We ran HISS on TaFeCo₄ (space group F4̄3m, No. 216) (same cell size and shape as HfFeCo₄) and found that its net magnetic moment μ is 1.55 μB/atom.
When Hf5CrN6 (space group C2/m) is calculated with DFT (PBEsol) (remark: not the ground state), the net magnetic moment μ is 0.20 μB/atom.
When CoRuCu₁₆ (space group C2/m, No. 12) is calculated with DFT (r2SCAN), the net magnetic moment μ is 0.12 μB/atom.
We ran DFT (PBEsol) on Ti₃Cu₂In₃ (space group P6̄2m, No. 189) (+1.6% biaxial (0001) strain at constant perpendicular cell length) and found that its net magnetic moment μ is 0.02 μB/atom.